DFT results

MgO (magnesia), B incorporated on the Mg sublattice, charge 0, spin 1/2, about C3v symmetry, nucleus: Mg with 6 O at 1.96 to 2.13 Å, 4.7 Å from the atom with the most spin, mean of 3 alike
functional: HSE
²⁵Mg nuclear quadrupole coupling constant: -8.98 MHz
asymmetry of the EFG tensor: 0.01
local spin population from Voronoi analysis: 0.003 electrons
local s-channel spin population (PAW-sphere projection): 0.001 electrons
l = 1 component of the spin population in the atom's PAW sphere: 0.001 electrons